Calculated properties

Task: estimate the ωB97M-V//ωB97X-D3(BJ) result for the gas-phase dissociation BMe2Br⁻ → BMeBr⁻ + CH3 (remark: not checked against measurements; the ion is at best metastable).
Answer: dissociation energy at 0 K 3.38 eV

Task: estimate the ωB97M-V//ωB97X-D3(BJ) result for the gas-phase dissociation NEtMe2⁺ → NEtMe + CH3⁺ (parent molecule: ethyldimethylamine) (remark: not checked against measurements).
Answer: dissociation energy at 0 K 5.37 eV

Task: estimate the ωB97M-V//ωB97X-D3(BJ) result for the gas-phase dissociation CH3CO⁻ → CH2=C=O⁻ + H (parent molecule: acetyl radical) (remark: not checked against measurements).
Answer: dissociation energy at 0 K 2.49 eV

Q: What does ωB97M-V//ωB97X-D3(BJ) give for the breakup of the free negative ion InH2Cl⁻ into InH2 and Cl⁻ fragments (remark: not checked against measurements)?
A: The dissociation energy at 0 K is 1.68 eV.

Task: estimate the ωB97M-V//ωB97X-D3(BJ) result for the breakup of the free negative ion Pt(OH)⁻ into separated Pt and OH⁻ fragments (remark: not checked against measurements; a ground state's spin is unsure).
Answer: dissociation energy at 0 K 2.92 eV

Q: What does ωB97M-V//ωB97X-D3(BJ) give for the breakup of the free negative ion RhI4⁻ into RhI3 and I⁻ fragments (remark: not checked against measurements; a ground state's spin is unsure)?
A: The dissociation energy at 0 K is 2.44 eV.

Task: estimate the ωB97M-V//ωB97X-D3(BJ) result for the TiCl3⁻ + NCO dissociation channel of gas-phase TiCl3(NCO)⁻ (remark: not checked against measurements; far from the other functionals).
Answer: dissociation energy at 0 K 4.69 eV

Task: estimate the ωB97M-V//ωB97X-D3(BJ) result for the gas-phase dissociation CoMe(CO)⁺ → Co(CO) + CH3⁺ (remark: not checked against measurements; spin-contaminated).
Answer: dissociation energy at 0 K 4.81 eV

Q: What does ωB97M-V//ωB97X-D3(BJ) give for the gas-phase dissociation Si(CH2SiMe3)Cl3⁻ → Si(CH2SiMe3)Cl2 + Cl⁻ (remark: not checked against measurements)?
A: The dissociation energy at 0 K is 1.56 eV.

Task: estimate the ωB97M-V//ωB97X-D3(BJ) result for the unimolecular gas-phase decomposition of the rearranged MgH(OH) monocation to Mg(OH) + H⁺ (remark: not checked against measurements).
Answer: dissociation energy at 0 K 9.21 eV

Q: What does ωB97M-V//ωB97X-D3(BJ) give for the gas-phase dissociation SnHMe⁻ → SnMe⁻ + H (remark: not checked against measurements)?
A: The dissociation energy at 0 K is 2.68 eV.

Q: What does ωB97M-V//ωB97X-D3(BJ) give for removal of one neutral bromine atom from gaseous CFClBr2⁻ to leave CFClBr⁻ (remark: not checked against measurements)?
A: The dissociation energy at 0 K is 1.53 eV.

Task: estimate the ωB97M-V//ωB97X-D3(BJ) result for the gas-phase dissociation Ir(CNMe)⁺ → Ir⁺ + CNMe (CNMe: methyl isocyanide) (remark: not checked against measurements; a ground state's spin is unsure).
Answer: dissociation energy at 0 K 4.24 eV

Task: estimate the ωB97M-V//ωB97X-D3(BJ) result for the gas-phase dissociation HfF4(OMe2)⁺ (in loosely held pieces) → HfF4⁺ + Me2O (remark: not checked against measurements).
Answer: dissociation energy at 0 K 4.56 eV

Q: What does ωB97M-V//ωB97X-D3(BJ) give for the gas-phase dissociation IrCp(CO)(NH3)⁻ (in loosely held pieces) → IrCp(CO)⁻ + NH3 (remark: not checked against measurements)?
A: The dissociation energy at 0 K is 0.32 eV.

Task: estimate the ωB97M-V//ωB97X-D3(BJ) result for WOCl2⁺ → WCl2⁺ + O (gas phase) (remark: not checked against measurements).
Answer: dissociation energy at 0 K 6.82 eV

Task: estimate the ωB97M-V//ωB97X-D3(BJ) result for the gas-phase dissociation InH3(PMe3)⁺ (in loosely held pieces) → InH3 + PMe3⁺ (remark: not checked against measurements).
Answer: dissociation energy at 0 K 1.70 eV

Q: What does ωB97M-V//ωB97X-D3(BJ) give for the gas-phase dissociation BH(NEt2)⁺ → BH + NEt2⁺ (rearranged) (remark: not checked against measurements)?
A: The dissociation energy at 0 K is 3.69 eV.

Task: estimate the ωB97M-V//ωB97X-D3(BJ) result for the gas-phase dissociation SeH(NMe2)⁻ (in loosely held pieces) → SeH + NMe2⁻ (remark: not checked against measurements).
Answer: dissociation energy at 0 K 1.97 eV

Task: estimate the ωB97M-V//ωB97X-D3(BJ) result for the gas-phase dissociation Cu(OH)(dmap)⁻ (rearranged) → Cu(dmap) + OH⁻ (dmap: 1-dimethylamino-2-propoxo) (remark: not checked against measurements; the double hybrid and the other functionals disagree).
Answer: dissociation energy at 0 K 3.36 eV

Task: estimate the ωB97M-V//ωB97X-D3(BJ) result for the gas-phase dissociation ZrCl2(NEt2)⁺ (rearranged) → ZrCl(NEt2) + Cl⁺ (remark: not checked against measurements; a ground state's spin is unsure).
Answer: dissociation energy at 0 K 11.96 eV

Q: What does ωB97M-V//ωB97X-D3(BJ) give for the breakup of the free negative ion PtBr⁻ into atomic platinum and Br⁻ (remark: not checked against measurements; unsure, as CCSD(T) disagrees; includes a large, rough spin-orbit shift; a ground state's spin is unsure)?
A: The dissociation energy at 0 K is 1.70 eV.

Q: What does ωB97M-V//ωB97X-D3(BJ) give for the gas-phase dissociation Si2F6⁻ → SiF3⁻ + SiF3 (parent molecule: hexafluorodisilane) (remark: not checked against measurements)?
A: The dissociation energy at 0 K is 1.80 eV.

Q: What does ωB97M-V//ωB97X-D3(BJ) give for the gas-phase dissociation Rh(acac)(C2H4)⁺ → Rh(C2H4) + acac⁺ (rearranged) (acac: acetylacetonato) (remark: not checked against measurements)?
A: The dissociation energy at 0 K is 4.64 eV.

Q: What does ωB97M-V//ωB97X-D3(BJ) give for V(OH)2⁺ → V(OH)⁺ + OH (gas phase) (remark: not checked against measurements)?
A: The dissociation energy at 0 K is 4.29 eV.

Task: estimate the ωB97M-V//ωB97X-D3(BJ) result for the gas-phase dissociation B(vinyl)Cl2⁺ → B(vinyl)Cl⁺ + Cl (remark: not checked against measurements).
Answer: dissociation energy at 0 K 1.70 eV

Task: estimate the ωB97M-V//ωB97X-D3(BJ) result for the gas-phase dissociation P(tBu)⁺ (rearranged) → P + tBu⁺ (remark: not checked against measurements; unsure, as CCSD(T) disagrees).
Answer: dissociation energy at 0 K 2.07 eV

Q: What does ωB97M-V//ωB97X-D3(BJ) give for the gas-phase dissociation Si(NMe2)2⁺ → Si(NMe2) + NMe2⁺ (remark: not checked against measurements; a ground state's spin is unsure; the ion is taken intact, though it has a lower isomer)?
A: The dissociation energy at 0 K is 4.86 eV.

Q: What does ωB97M-V//ωB97X-D3(BJ) give for SiHI⁺ → SiI⁺ + H (gas phase) (remark: not checked against measurements)?
A: The dissociation energy at 0 K is 1.37 eV.

Q: What does ωB97M-V//ωB97X-D3(BJ) give for AlH(OH)⁺ → Al(OH)⁺ + H (gas phase) (remark: not checked against measurements)?
A: The dissociation energy at 0 K is 3.42 eV.

Q: What does ωB97M-V//ωB97X-D3(BJ) give for the gas-phase dissociation MoCp2(OH)⁺ → MoCp(OH)⁺ + Cp (remark: not checked against measurements)?
A: The dissociation energy at 0 K is 3.78 eV.

Task: estimate the ωB97M-V//ωB97X-D3(BJ) result for the gas-phase dissociation TaH2⁻ → TaH + H⁻ (remark: not checked against measurements; a ground state's spin is unsure).
Answer: dissociation energy at 0 K 2.87 eV